DFT results

crystal	symmetry	system	theory	remark	result
rhombohedral GeI$_3$	R$\bar{3}$	in the SiI$_3$ lattice	evGW0@r²SCAN	-	calculated energy band gap 4.1 eV
rhombohedral KPdF$_6$	R$\bar{3}$m	under uniaxial strain of -3.6% in the [1$\bar{1}$00] direction, other dimensions fixed	DFT-r2SCAN	-	density of states N(E) averaged over approximately E$_F$ ± 0.2 eV 1.002 states/eV per atom; strain energy 4.821 meV per atom; uniaxial tensile stress (negative in compression) -2.633 GPa
V2Ti4C3N3	P3m1	-	DFT-PBEsol	-	spin polarization near the Fermi level 10.56 %; arithmetic mean of the Voigt and Reuss shear moduli 121.0 GPa; polycrystalline Young's modulus (Hill) 316.0 GPa; elastic tensor component C$_{11}$ 481.6 GPa; elastic tensor component C$_{12}$ 161.6 GPa; elastic tensor component C$_{13}$ 116.7 GPa
tetragonal Sc$_4$Au$_3$Cu	P4/mmm	+1.5% (001) biaxial strain, out-of-plane dimension fixed	DFT-PBEsol	doubtful	strain energy 6.015 meV per atom
trigonal RbLiHfF$_6$	P312	in the RbLiTiF$_6$ lattice	DFT-PBEsol	-	elastic tensor component C$_{33}$ 46.98 GPa; elastic tensor component C$_{44}$ 17.20 GPa; polycrystalline Poisson's ratio ν (Hill average) 0.341; longitudinal wave velocity of the polycrystalline aggregate 3.538 km/s; shear sound speed (polycrystalline) 1.738 km/s; θ$_D$ from the mean sound velocity 231.4 K
tetragonal Au$_4$Cu$_3$In	I4/mmm	-	PET-OMAD-S (machine-learned potential)	-	wavenumber of the lowest-lying optical phonon at the Brillouin zone centre (negative if imaginary) 61.78 cm⁻¹
monoclinic Si$_5$Se$_7$	C2/m	-	HLE17	doubtful: the average over energy may be far from the value at the Fermi level itself, and can even change the other way	density of states N(E) averaged over approximately E$_F$ ± 0.4 eV 0.247 states/eV per atom
In2SnTe	I-42d	-	SevenNet-l3i5 (machine-learned potential)	-	arithmetic mean of the Voigt and Reuss shear moduli 5.82 GPa; polycrystalline Young's modulus (Hill) 16.44 GPa; elastic tensor component C$_{11}$ 38.40 GPa; elastic tensor component C$_{12}$ 28.73 GPa; elastic tensor component C$_{13}$ 26.75 GPa; elastic tensor component C$_{33}$ 36.25 GPa
HfMnSb	P4/nmm	on the lattice of TiMnSb	DFT-PBEsol	-	density of states N(E) averaged over approximately E$_F$ ± 0.2 eV 0.646 states/eV per atom
monoclinic YInCu$_2$Te$_4$	P2/m	-	MACE-MPA-0+D3(BJ) (machine-learned potential)	-	arithmetic mean of the Voigt and Reuss shear moduli 17.08 GPa; polycrystalline Young's modulus (Hill) 45.21 GPa; polycrystalline Poisson's ratio ν (Hill average) 0.323; longitudinal wave velocity of the polycrystalline aggregate 3.164 km/s; shear sound speed (polycrystalline) 1.617 km/s; θ$_D$ from the mean sound velocity 180.4 K
tetragonal MnPt$_4$Zn	P4/mmm	-	DFT (LDA)	not the ground state; doubtful: it includes the strain energy of another functional's geometry	ΔH$_f$ -0.3 eV atom⁻¹
monoclinic C$_5$FeS$_5$	C2/c	-	HISS	-	calculated energy band gap 3.1 eV
monoclinic In$_5$AlP$_6$	Pm	biaxially strained by +1.5% in the (010) plane	DFT-r2SCAN	-	m$_e$* 0.10 m_0
orthorhombic Hf$_2$CoAl$_3$	Cmmm	-	PBEsol+SOC	-	density of states N(E) averaged over approximately E$_F$ ± 0.2 eV 0.733 states/eV per atom
rhombohedral KSmSe$_2$	R$\bar{3}$m	-	DFT-PBEsol	-	cell length a 4.272 Å; length of lattice vector c 22.47 Å; mass density 4.873 g/cc; avg. NN distance r$_{NN}$ 3.010 Å
trigonal GaB$_2$NSb$_2$	P3m1	-	DFT-HSE06	-	calculated energy band gap 0.0 eV
orthorhombic Ti$_2$ZnGa$_3$	Cmmm	-0.5% [100] uniaxial strain	DFT (LDA)	-	calculated energy band gap 0.0 eV
MnPt5Zn4	P4/mmm	-	r²SCAN+rVV10	-	V/N 14 Å3/atom
CaInAlSe4	I-4	-1% biaxial strain in the (100) plane	DFT-PBEsol	-	m$_e$* 0.25 m_0
β-InSe	P6$_3$/mmc	shear strain of +2.4% between the [1$\bar{1}$00] and [11$\bar{2}$0] directions	r²SCAN+D3(BJ)	-	strain energy 1.250 meV per atom; τ$_{shear}$ 0.564 GPa
K5PtAgO2	P4/mmm	-	AM05	-	elastic tensor component C$_{33}$ 73.91 GPa; elastic tensor component C$_{44}$ 7.50 GPa; polycrystalline Poisson's ratio ν (Hill average) 0.286; longitudinal wave velocity of the polycrystalline aggregate 3.499 km/s; shear sound speed (polycrystalline) 1.917 km/s; θ$_D$ from the mean sound velocity 208.5 K
MnB4	Immm	-	N12	-	ΔH$_f$ -0.4 eV atom⁻¹
Ge2S3Se	Cm	-	HSE06+D3(BJ)	-	calculated minimum direct band gap 2.863 eV
Ta4Pd	I4/m	at 5 GPa	PET-OMat-S (machine-learned potential)	-	V/N 17 Å3/atom